First-principles data

Compound  Space group  System  Functional  Remark  Result
amorphous In-Ga-Zn-O (In:Ga:Zn = 1:2:1)  -  Ga atom (bonded to 4 O; 3.06 Å from the defect) (the higher in coupling of 2 such) at interstitial H (charge +1; as a hydroxyl; nearest metals Ga at 2.4 Å, Ga at 2.4 Å, Zn at 2.4 Å, Ga at 2.7 Å and Zn at 2.8 Å)  LAK on r2SCAN geometries  such values missed their lab check; a learned potential made the glass  quadrupole coupling C_Q of ⁷¹Ga 23.0 MHz
gas-phase reaction SeH(OiPr) → SeH + OiPr  -  -  a collision-limit estimate on CCSD(T)//PBE0-D3(BJ)  not checked against measurements  log10 of an upper bound on the high-pressure rate constant in s⁻¹ (200 °C) -6.8; log10 of an upper bound on the high-pressure rate constant in s⁻¹ (300 °C) -2.6; log10 of an upper bound on the high-pressure rate constant in s⁻¹ (400 °C) 0.4
gas-phase reaction HF + SiH3OSiOSiH3 → SiHF(OSiH3)2  -  second reactant: a molecular model of a twofold Si, which is a silylene; surface modeled: silica  ωB97X-D3(BJ)  -  Hirshfeld charge on the Si at the reaction site in the product 0.57 e
Se on Te's site in free-standing monolayer 2H-MoTe2  -  -  rev-vdW-DF2  -  most stable charge with Fermi level in mid gap 0.00 e
layered hexagonal (held flat) AlN with B on 16.7% of the cation sites, with the dopants filling adjacent basal planes in turn  -  stress-free, Al40B8N48 cell  GGA-PBEsol  not checked against measurements  lattice constant a 3.200 Å; lattice constant c 4.395 Å
Si-C bond-breaking step in wet etching of low-k SiCOH (modeled by the Si(OH)3-CH3 cluster) by aqueous HF2⁻  -  3 further explicit waters, etchant at 1 mol/L, an alternative to the lowest path found, associative path  ωB97M-V/SMD//B3LYP-D4  this method missed its lab check  Gibbs energy barrier at 25 °C (largest rise from the reactants or any minimum reached first) 155.0 kJ/mol
cobalt disilicide  -  densely packed step exposing a triangular microfacet (step B) on the (111) facet, fluorite structure, unreconstructed, terrace ending in a whole Si-Co-Si layer, one layer high, from the vicinal (110) surface with terraces 4.3 Å wide, third lowest-energy edge termination in PBEsol at midway chemical potentials, whose least coordinated atom is Co with 4 neighbours, with 1 fewer Si atom per period than the crystal and its terraces would have  GGA-PBEsol  -  lowering of the step energy by relaxation (per period) 259 meV; number of missing neighbours per period (within 2.76 Å, beyond the terraces') 5.33; step period 3.76 Å; step height 3.07 Å
dissociative electron capture by gaseous CFClBr to give CFBr⁻ and atomic chlorine  -  -  ωB97M-V//ωB97X-D3(BJ)  not checked against measurements  thermochemical threshold energy at 0 K 1.29 eV
interface-adjacent O vacancy for o-Hf0.5Zr0.5O2(100) on a-SiO2  -  5.9 Å into the orthorhombic Hf0.5Zr0.5O2 from interface 1, at a site bonded to 1 Hf + 2 Zr  HSE  one site in one model  net spin moment (charge state +1) 1 μB; shortest distance across the vacancy, Hf-Zr (charge state +1) 3.62 Å; largest Hirshfeld spin of one atom, on Zr (charge state +1) 0.28 μB
metathesis reaction Zn(CH3)2 + BH3 → ZnH(CH3) + BH2CH3 in the gas phase  -  -  collision theory for hard spheres 5 Å across  not checked against measurements; no saddle was found, and the real rate may be far lower  log10 of an upper bound on the rate constant in cm³ molecule⁻¹ s⁻¹ (100 °C, high-pressure limit) -9.2; log10 of an upper bound on the rate constant in cm³ molecule⁻¹ s⁻¹ (200 °C, high-pressure limit) -9.1; log10 of an upper bound on the rate constant in cm³ molecule⁻¹ s⁻¹ (300 °C, high-pressure limit) -9.1; log10 of an upper bound on the rate constant in cm³ molecule⁻¹ s⁻¹ (400 °C, high-pressure limit) -9.1
loss of NH2⁺ from gaseous HfCl3(NH2)⁺ to leave neutral HfCl3  -  -  ωB97M-V//ωB97X-D3(BJ)  not checked against measurements  dissociation energy at 0 K 5.92 eV
reaction Ru(acac)* → Ru(CH3C(O)CHC(CH2)O)* + H* on Ru(10-15)  -  acac: acetylacetonate  r2SCAN+rVV10//rev-vdW-DF2  this method puts whole depositions too far uphill  reaction energy (each species adsorbed separately) -0.78 eV
the gas-phase dissociative ionization e⁻ + SiMe3(OEt) → SiMe2(OEt) + CH3⁺ + 2 e⁻  -  -  ωB97M-V//ωB97X-D3(BJ)  not checked against measurements  thermochemical threshold energy at 0 K 13.80 eV
a-InGaZnO4 (cooling rate 3 K/ps)  -  Zn atom (bonded to 4 O; 3.06 Å from the defect) at an O vacancy holding one H (charge -1; as H on metal; the missing O was bonded to 1 Ga and 3 Zn; nearest metals Zn at 2.0 Å, Ga at 2.0 Å, In at 2.1 Å, Zn at 2.8 Å and Ga at 2.9 Å)  r²SCAN  not checked against measurements; a learned potential made the glass; metals trap two of the electrons, and in HSE06 such forms are almost never as stable as charge +1; without the cell's charged background, about 0.2 eV higher per unit of positive charge; with the core hole its sign may differ  initial-state Zn 1s binding-energy shift (relative to its element's mean in the defect-free film) 0.19 eV; initial-state Zn 1s binding-energy shift (relative to the same atom without the defect) 0.11 eV
gaseous Mn(CO)  -  name: carbonylmanganese  r2SCAN-D4//ωB97X-D3(BJ)  -  adiabatic ionization energy 6.41 eV
bare Mo(110) slab  -  reaction C2H3O* + H2O → C2H4O + OH* at a full inhibitor layer of acetic acid (bound by AcOH → C2H3O* + O* + ½ H2; 3.9 per nm²), 1.54 nm² cell  r2SCAN+rVV10  -  lower bound on the transition state's imaginary frequency 1173 cm-1; zero-point correction to the transition-state energy (relative to the separated reactants) 0.02 eV
reaction RhF6(g) + 7 AlI3(g) → RhAl(s) + 6 AlFI2(g) + 9/2 I2(g)  -  -  ωB97M(2) with measured sublimation enthalpies and rev-vdW-DF2's formation energy of the solid  the same calculation in ωB97M-V missed its lab check  reaction enthalpy at 298 K -9.95 eV
Ag impurity at the Σ5 (210)[001] symmetric tilt grain boundary in face-centered cubic Rh  -  one solute atom per 0.81 nm²  GGA-PBEsol  the same calculation in r2SCAN missed its lab check  segregation energy from a substitutional site in bulk Rh (negative if bound) (most stable site) -0.79 eV
rhodium monosilicide  Pnma, orthorhombic  silicon vacancy (V_Si)  r²SCAN  not checked against measurements  migration volume (along b) 2.0 Å³; Vineyard attempt frequency (along b) 4.8 THz; magnitude of the saddle's imaginary frequency (along b) 5.0 THz
amorphous Si3N4 surface with 4.3 NH2 nm⁻² and 4.3 NH nm⁻²  -  MoCl5 adsorbed on a full inhibitor layer of butylamine (bound by BuNH2 → C4H11N*; 1.7 per nm²), 1.16 nm² cell  optB88-vdW//r2SCAN+rVV10  not checked against measurements; one patch of a glass that a learned potential made; the slab has a lower form  molecular adsorption energy (negative if bound) -2.32 eV
Pca2₁ Hf0.5Zr0.5O2 with 3.12% Y on cation sites and 1.56% H on anion sites  -  stress-free, one quasi-random Zr16Hf15YO63H cell  LDA  not checked against measurements  Hill bulk modulus 229 GPa; Hill shear modulus 112 GPa
O vacancy near where SiO2 meets the (11-20) face of 4H-SiC  -  0.6 Å into the amorphous SiO2 from interface 2, at a site bonded to 1 C + 1 Si, Fermi level at the VBM of 4H-SiC, against O2 molecules  r²SCAN  one site in one model; not checked against measurements  formation energy (charge +1) 2.38 eV; formation energy (charge 0) 3.11 eV
4H-carborundum  -  boron–oxygen complex (B_C–O_i), in its lowest form at each charge  DD-r2SCAN  not checked against measurements  transition level above valence band (+2/+1) 0.17 eV; pressure coefficient of the transition level's height above the valence band (+2/+1) 3 meV/GPa; pressure coefficient of the transition level's depth below the conduction band (+2/+1) 0 meV/GPa
a free-standing (001) film of 7 cation layers cut from brookite (Pbca) TiO2  -  indexed on a 9.2 × 5.4 × 5.1 Å cell, bare  one-shot HSE06 on r2SCAN+rVV10 orbitals and geometries  not checked against measurements; these methods wrongly put other TiO2 phases below rutile  energy relative to the bulk rutile (P42/mnm) phase 167.0 meV per cation; energy of the crystal that it was cut from relative to the bulk rutile (P42/mnm) phase -42.7 meV per cation